Calculations on polar o-Hf0.5Zr0.5O2 with 6.25% of the cations replaced by Sc and 1.56% of the O sites left vacant as compensation (biaxially strained (+3%) (111) film, one Hf15Zr15Sc2O63 special quasi-random supercell, monodomain state, direction 1 the long axis and direction 3 the polar axis, with P measured from fluorite) with PBEsol (remark: not checked against measurements) yield an e33 of -1.83 C m⁻², an e31 of -3.51 C m⁻², an e32 of -2.55 C m⁻², an e15 of -0.44 C m⁻² and an e24 of 0.87 C m⁻². Calculations on polar o-Hf0.5Zr0.5O2 with 6.25% of the cations replaced by Sr and 3.12% of the O sites left vacant as compensation (zero stress, single Hf15Zr15Sr2O62 SQS, single domain, axis 1 ∥ long axis, axis 3 ∥ P (fluorite reference)) with r²SCAN (remark: not checked against measurements) yield an e33 of -1.29 C m⁻², an e31 of -1.43 C m⁻², an e32 of -1.83 C m⁻², an e15 of -0.38 C m⁻² and an e24 of 0.52 C m⁻². With r²SCAN, we obtain for AlN (wurtzite), Zn content 16.7% and Ti content 16.7% of cation sites ((0001)-oriented film at -2% biaxial strain, single Al32Zn8Ti8N48 special quasirandom structure, monodomain) (remark: not checked against measurements) an e33 of 1.04 C m⁻², an e31 of -0.64 C m⁻², an e15 of -0.35 C m⁻² and an e31,f of -1.01 C m⁻². Calculations on AlN (wurtzite), Ga content 4.17% and La content 4.17% of cation sites (fully relaxed, single Al44Ga2La2N48 SQS, single domain) with r²SCAN (remark: not checked against measurements) yield an e33 of 1.44 C m⁻², an e31 of -0.55 C m⁻², an e15 of -0.40 C m⁻² and an e31,f of -0.97 C m⁻². Calculations on BeO (wurtzite), Mg content 25% of cation sites (fully relaxed, single Be36Mg12O48 SQS, single domain) with HSE06 (remark: not checked against measurements) yield an e33 of 1.24 C m⁻², an e31 of -0.53 C m⁻², an e15 of -0.18 C m⁻² and an e31,f of -0.99 C m⁻². Calculations on wurtzite AlN with Ca on 4.17% of the cation sites and Si on 4.17% of the cation sites (stress-free, one quasi-random Al44Ca2Si2N48 cell, single domain) with PBEsol (remark: not checked against measurements) yield an e33 of 1.56 C m⁻², an e31 of -0.62 C m⁻², an e15 of -0.37 C m⁻² and an e31,f of -1.12 C m⁻². With LDA, we obtain for polar o-Hf0.5Zr0.5O2 with 12.5% of the cations replaced by Ga and 3.12% of the O sites left vacant as compensation (zero stress, single Hf14Zr14Ga4O62 SQS, single domain, axis 1 ∥ long axis, axis 3 ∥ P (fluorite reference)) (remark: not checked against measurements) an e33 of -1.62 C m⁻², an e31 of -1.12 C m⁻², an e32 of -1.81 C m⁻², an e15 of -0.07 C m⁻² and an e24 of 0.77 C m⁻². With LDA, we obtain for ZnO (wurtzite), Mg content 25% of all cation sites, Mg in alternate (0001) layers only (single-domain configuration, supercell of Zn36Mg12O48, σ_ij = 0 for all components) (remark: not checked against measurements) an e33 of 1.41 C m⁻², an e31 of -0.66 C m⁻², an e15 of -0.51 C m⁻² and an e31,f of -1.43 C m⁻². Calculations on polar o-HfO2 with 18.8% of the cations replaced by Yb and 4.69% of the O sites left vacant as compensation (zero stress, single Hf26Yb6O61 SQS, single domain, axis 1 ∥ long axis, axis 3 ∥ P (fluorite reference)) with HSE06 (remark: not checked against measurements; the polar phase is strongly distorted; a more distorted form of the stress-free polar phase is lower) yield an e33 of 0.20 C m⁻², an e31 of 0.59 C m⁻², an e32 of -0.12 C m⁻², an e15 of 0.31 C m⁻² and an e24 of 0.71 C m⁻². With r2SCAN+rVV10, we obtain for AlN (wurtzite), Mg content 8.33% and Hf content 8.33% of cation sites ((0001)-oriented film at -3% biaxial strain, single Al40Mg4Hf4N48 special quasirandom structure, monodomain) (remark: not checked against measurements) an e33 of 1.29 C m⁻², an e31 of -0.81 C m⁻², an e15 of -0.55 C m⁻² and an e31,f of -1.21 C m⁻². Calculations on HfO2, polar orthorhombic phase (Pca21) (biaxially strained (-2%) (001) film, monodomain state, direction 1 the long axis and direction 3 the polar axis, with P measured from fluorite) with r²SCAN (remark: not checked against measurements) yield an e33 of -0.65 C m⁻², an e31 of -1.03 C m⁻², an e32 of -1.45 C m⁻², an e15 of -0.07 C m⁻² and an e24 of 0.78 C m⁻². Calculations on Al0.67Sc0.33N (wurtzite), La content 8.33% of cation sites ((0001)-oriented film at +2% biaxial strain, single Al28Sc16La4N48 special quasirandom structure, monodomain) with r²SCAN (remark: not checked against measurements) yield an e33 of 2.86 C m⁻², an e31 of -0.58 C m⁻², an e15 of -0.27 C m⁻² and an e31,f of -2.47 C m⁻². With r2SCAN+rVV10, we obtain for AlN (wurtzite), In content 8.33% of cation sites ((0001)-oriented film at +3% biaxial strain, single Al44In4N48 special quasirandom structure, monodomain) (remark: not checked against measurements) an e33 of 2.04 C m⁻², an e31 of -0.43 C m⁻², an e15 of -0.14 C m⁻² and an e31,f of -1.17 C m⁻². Calculations on GaN (wurtzite), Gd content 33.3% of cation sites ((0001)-oriented film at +3% biaxial strain, single Ga32Gd16N48 special quasirandom structure, monodomain) with r2SCAN+rVV10 (remark: not checked against measurements) yield an e33 of 2.01 C m⁻², an e31 of -0.46 C m⁻², an e15 of -0.18 C m⁻² and an e31,f of -1.44 C m⁻². Calculations on polar orthorhombic (Pca21) HfO2 with N on 1.56% of the anion sites and F on 1.56% of the anion sites (fully relaxed Hf32O62NF supercell, single-domain, x_1 along the long axis and x_3 along P, with P referenced to fluorite) with LDA (remark: not checked against measurements) yield an e33 of -1.34 C m⁻², an e31 of -1.23 C m⁻², an e32 of -1.32 C m⁻², an e15 of -0.17 C m⁻² and an e24 of 0.68 C m⁻². With PBEsol, we obtain for polar orthorhombic (Pca21) Hf0.5Zr0.5O2 with Sn on 12.5% of the cation sites (stress-free, one quasi-random Hf14Zr14Sn4O64 cell, single domain, axis 1 the long one and 3 along the polarization as counted from fluorite) (remark: not checked against measurements) an e33 of -2.04 C m⁻², an e31 of -2.72 C m⁻², an e32 of -1.90 C m⁻², an e15 of -0.38 C m⁻² and an e24 of 0.51 C m⁻². With LDA, we obtain for AlN (wurtzite), Be content 4.17% and Sn content 4.17% of cation sites (fully relaxed, single Al44Be2Sn2N48 SQS, single domain) (remark: not checked against measurements) an e33 of 1.63 C m⁻², an e31 of -0.65 C m⁻², an e15 of -0.36 C m⁻² and an e31,f of -1.15 C m⁻². With r2SCAN+rVV10, we obtain for Al0.67Sc0.33N (wurtzite), Y content 16.7% of cation sites ((0001)-oriented film at +2% biaxial strain, single Al24Sc16Y8N48 special quasirandom structure, monodomain) (remark: not checked against measurements) an e33 of 3.54 C m⁻², an e31 of -0.76 C m⁻², an e15 of -0.12 C m⁻² and an e31,f of -3.75 C m⁻². With PBEsol, we obtain for AlN (wurtzite), Dy content 33.3% of cation sites (fully relaxed, single Al32Dy16N48 SQS, single domain) (remark: not checked against measurements) an e33 of 2.07 C m⁻², an e31 of -0.77 C m⁻², an e15 of -0.40 C m⁻² and an e31,f of -1.93 C m⁻². With LDA, we obtain for GaN (wurtzite), Zn content 8.33% and Ti content 8.33% of cation sites ((0001)-oriented film at +2% biaxial strain, single Ga40Zn4Ti4N48 special quasirandom structure, monodomain) (remark: not checked against measurements) an e33 of 1.29 C m⁻², an e31 of -0.26 C m⁻², an e15 of -0.17 C m⁻² and an e31,f of -0.66 C m⁻². With HSE06, we obtain for Al0.75Sc0.25N (wurtzite), Zn content 4.17% and Zr content 4.17% of cation sites (fully relaxed, single Al32Sc12Zr2Zn2N48 SQS, single domain) (remark: not checked against measurements) an e33 of 2.38 C m⁻², an e31 of -0.70 C m⁻², an e15 of -0.28 C m⁻² and an e31,f of -2.06 C m⁻². Calculations on wurtzite AlN with Y on 16.7% of the cation sites, with the dopants filling whole columns along c (stress-free, Al40Y8N48 cell, single domain) with LDA (remark: not checked against measurements) yield an e33 of 1.88 C m⁻², an e31 of -0.74 C m⁻², an e15 of -0.43 C m⁻² and an e31,f of -1.45 C m⁻². Calculations on wurtzite AlN with Ca on 8.33% of the cation sites and Si on 8.33% of the cation sites ((0001) film at -3% biaxial strain, one quasi-random Al40Ca4Si4N48 cell, single domain) with LDA (remark: not checked against measurements) yield an e33 of 1.09 C m⁻², an e31 of -0.71 C m⁻², an e15 of -0.66 C m⁻² and an e31,f of -1.04 C m⁻². Calculations on polar o-Hf0.25Zr0.75O2 with 3.12% of the cations replaced by Ca and 1.56% of the O sites left vacant as compensation (zero stress, single Zr24Hf7CaO63 SQS, single domain, axis 1 ∥ long axis, axis 3 ∥ P (fluorite reference)) with PBEsol (remark: not checked against measurements) yield an e33 of -1.34 C m⁻², an e31 of -1.25 C m⁻², an e32 of -1.64 C m⁻², an e15 of -0.20 C m⁻² and an e24 of 0.71 C m⁻². With HSE06, we obtain for Al0.75Sc0.25N (wurtzite), Mg content 8.33% and Si content 8.33% of cation sites (fully relaxed, single Al28Sc12Si4Mg4N48 SQS, single domain) (remark: not checked against measurements) an e33 of 2.27 C m⁻², an e31 of -0.70 C m⁻², an e15 of -0.28 C m⁻² and an e31,f of -1.90 C m⁻². Calculations on polar orthorhombic (Pca21) ZrO2 with Ce on 6.25% of the cation sites (biaxially strained (+3%) (001) film, one Zr30Ce2O64 special quasi-random supercell, monodomain state, direction 1 the long axis and direction 3 the polar axis, with P measured from fluorite) with PBEsol (remark: not checked against measurements) yield an e33 of -2.58 C m⁻², an e31 of -3.73 C m⁻², an e32 of -2.46 C m⁻², an e15 of -0.70 C m⁻² and an e24 of 0.45 C m⁻². Calculations on polar o-ZrO2 with 9.38% of the cations replaced by Co and 4.69% of the O sites left vacant as compensation (zero stress, single Zr29Co3O61 SQS, single domain, axis 1 ∥ long axis, axis 3 ∥ P (fluorite reference)) with HSE06 (remark: not checked against measurements) yield an e33 of -0.63 C m⁻², an e31 of -0.85 C m⁻², an e32 of -1.08 C m⁻², an e15 of -0.12 C m⁻² and an e24 of 0.54 C m⁻². Calculations on polar orthorhombic (Pca21) HfO2 with Gd on 12.5% of the cation sites, Si on 6.25% of the cation sites and compensating vacancies on 3.12% of the O sites (stress-free, one quasi-random Hf26Gd4Si2O62 cell, single domain, axis 1 the long one and 3 along the polarization as counted from fluorite) with r2SCAN+rVV10 (remark: not checked against measurements; the polar phase is strongly distorted; functionals disagree widely) yield an e33 of -4.85 C m⁻². With PBEsol, we obtain for nitrogen-doped polar orthorhombic Hf0.5Zr0.5O2 (space group Pca2_1), N on 9.38% of anion sites, compensating V_O on 4.69% of O sites (zero stress, single Hf16Zr16O55N6 SQS, single domain, axis 1 ∥ long axis, axis 3 ∥ P (fluorite reference)) (remark: not checked against measurements; a more distorted form of the stress-free polar phase is lower) an e33 of -0.78 C m⁻², an e31 of -0.28 C m⁻², an e32 of -0.90 C m⁻², an e15 of 0.03 C m⁻² and an e24 of 0.63 C m⁻². With LDA, we obtain for GaN (wurtzite), Ca content 8.33% and Ti content 8.33% of cation sites (fully relaxed, single Ga40Ca4Ti4N48 SQS, single domain) (remark: not checked against measurements) an e33 of 1.19 C m⁻², an e31 of -0.38 C m⁻², an e15 of -0.31 C m⁻² and an e31,f of -0.81 C m⁻². Calculations on Pca21-phase ZrO2 doped with 12.5% Y and 6.25% Ce (cation-site basis) and containing 3.12% compensating O vacancies (O-site basis) (zero stress, single Zr26Y4Ce2O62 SQS, single domain, axis 1 ∥ long axis, axis 3 ∥ P (fluorite reference)) with PBEsol (remark: not checked against measurements; the polar phase is strongly distorted) yield an e33 of -0.25 C m⁻², an e31 of 0.53 C m⁻², an e32 of -0.59 C m⁻², an e15 of 0.09 C m⁻² and an e24 of 0.95 C m⁻². Calculations on AlN (wurtzite), Mg content 16.7% and Ti content 16.7% of cation sites ((0001)-oriented film at -3% biaxial strain, single Al32Mg8Ti8N48 special quasirandom structure, monodomain) with LDA (remark: not checked against measurements) yield an e33 of 1.24 C m⁻², an e31 of -0.77 C m⁻², an e15 of -0.48 C m⁻² and an e31,f of -1.26 C m⁻².